- 3C-SiC (F-43m), Cl on C's site, net spin 0 μB at charge +3 and 1 μB at charge +2: HSE06 (remark: such values missed their lab check) spectral width of the emission at T = 0 K (e⁻ capture, initial q = +3) 0.27 eV, full width at half maximum of the emission band at 0 K for hole capture at charge +2 0.27 eV